Calculated properties

GGA-PBEsol run on substitutional Al_Hf in a W(110)/m-HfO2(010)/W(110) stack with 5.6 excess O atoms per nm², in monoclinic HfO2, 3.0 Å from the outermost electrode layer at interface 1, site with 6 O nearest neighbours, areal density 9.4×10¹³ cm⁻² (remark: one site in one model; not checked against measurements) finished: E_f(EF = electrode Fermi level) vs. fcc Al and hcp Hf = 1.81 eV
r²SCAN run on vacancy on an O site in a stack of amorphous HfO2 with TaN(001) electrodes on both sides, 4-fold Hf-coordinated site in a-HfO2, 7.7 Å from the electrode's outermost plane at interface 1, 8.0×10¹³ cm⁻² (remark: one site in one model; only metastable here; not checked against measurements) finished: E_f at the electrode's EF (O2 molecule reference) = 6.57 eV, ΔE(O at this site → O interstitial inside the metal electrode), negative if downhill = 5.54 eV, scavenging energy for moving this site's O into an existing N vacancy in the electrode (negative = favourable) = 4.65 eV, energy to move O from this site to the nearer interface (negative if favorable) = 1.27 eV
HSE run on interstitial oxygen in a monoclinic ZrO2(010) stack between TiN(001) electrodes, enriched by 5.5 O per nm², within the electrode, d = 2.4 Å from interface 1, 9.2×10¹³ cm^-2 (remark: one site in one model; the defect moves or rebonds away from this site; not checked against measurements) finished: E_f at the electrode's EF (O2 molecule reference) = -0.92 eV
GGA-PBEsol run on C_O substitutional defect in the TiN(001)/m-HfO2(010)/TiN(001) heterostructure with 7.5 O/nm² in excess, at interface 1, 1.0 Å away from the last atomic plane of the electrode, bonded to 1×Hf and 1×Ti, 9.4×10¹³ cm⁻² (remark: one site in one model; the defect moves or rebonds away from this site; not checked against measurements) finished: formation energy at the electrode Fermi level, referenced to graphite and molecular O2 = 4.69 eV
HSE run on F occupying one O site in a stack of orthorhombic-phase Hf0.5Zr0.5O2 between (111)-oriented TiN electrodes, host: orthorhombic Hf0.5Zr0.5O2, site coordination: 2 Hf + 1 Zr, distance from electrode surface plane: 8.6 Å at interface 2, density: 6.3×10¹³ cm⁻² (remark: one site in one model; run without spin; not checked against measurements) finished: E_form (EF = electrode Fermi level, μ referenced to molecular F2 and O2) = 0.97 eV
LAK run on O vacancy in a stack of amorphous SiO2 sandwiched between W(110) electrodes, with an excess of 1.8 O per nm², 2-fold Si-coordinated site in a-SiO2, 3.9 Å from the electrode's outermost plane at interface 1, 8.8×10¹³ cm⁻² (remark: one site in one model; not checked against measurements) finished: E_f at the electrode's EF (O2 molecule reference) = 4.77 eV, ΔE(O at this site → O interstitial inside the metal electrode), negative if downhill = 5.48 eV, energy to move O from this site to the nearer interface (negative if favorable) = 0.65 eV
HSE run on La on Hf's site in a stack of monoclinic HfO2(001) between Ti3AlC(001) electrodes, in monoclinic HfO2, 8.3 Å from the outermost electrode layer at interface 2, site with 7 O nearest neighbours, areal density 7.5×10¹³ cm⁻² (remark: one site in one model; run without spin; a hybrid's energy for a metal is a doubtful reference; not checked against measurements) finished: defect formation energy (DFE) at the electrode's EF, w.r.t. La(dhcp) and Hf(hcp) = 0.19 eV
HSE run on O vacancy in a stack of amorphous HfO2 and amorphous SiO2 between TiN(001) electrodes with 1.7 more O per nm², 11.4 Å from the electrode's outer plane at interface 1 (with the amorphous HfO2) and 0.8 Å from the boundary between the oxides, in the amorphous HfO2, at a site bonded to 2 Hf + 1 Si, 8.6×10¹³ per cm² (remark: one site in one model; not checked against measurements) finished: E_f at the electrode's EF (O2 molecule reference) = 5.93 eV, ΔE(O at this site → O interstitial inside the metal electrode), negative if downhill = 7.56 eV, scavenging energy for moving this site's O into an existing N vacancy in the electrode (negative = favourable) = 1.95 eV, energy to move O from this site to the nearer interface (negative if favorable) = 1.42 eV
HSE run on C on O's site in a stack of amorphous Al2O3 between Mo(110) electrodes, electrode surface layer at interface 1, local coordination 1×Al + 3×Mo, areal concentration 8.9×10¹³ cm⁻² (remark: one site in one model; the defect moves or rebonds away from this site; not checked against measurements) finished: formation energy at the electrode Fermi level, referenced to graphite and molecular O2 = 4.43 eV
r²SCAN run on interstitial N in a stack of a-SiO2 between Mo(110) electrodes, O-enriched by 1.8 per nm², at interface 1, within the outer electrode plane, coverage 8.9×10¹³ cm⁻² (remark: one site in one model; includes a wider rearrangement of the stack; not checked against measurements) finished: E_f at the electrode's EF (N2 molecule reference) = -1.73 eV
HSE run on O vacancy in amorphous Al2O3 stack with Ru(0001) electrodes, 4-fold Al-coordinated site in a-Al2O3, 9.4 Å from the electrode's outermost plane at interface 1, 10.5×10¹³ cm⁻² (remark: one site in one model; includes a wider rearrangement of the stack; a lone defect's would differ; run without spin; not checked against measurements) finished: E_f at the electrode's EF (O2 molecule reference) = 3.56 eV, ΔE(O at this site → O interstitial inside the metal electrode), negative if downhill = 4.66 eV, energy to move O from this site to the nearer interface (negative if favorable) = 0.53 eV
HSE run on interstitial N in a stack of monoclinic HfO2(010) between Mo(110) electrodes with 5.6 more O per nm², 1.2 Å from the outermost atomic plane of the electrode at interface 1, 9.4×10¹³ cm⁻² (remark: one site in one model; includes another atom's leaving its site; not checked against measurements) finished: E_f at the electrode's EF (N2 molecule reference) = -1.84 eV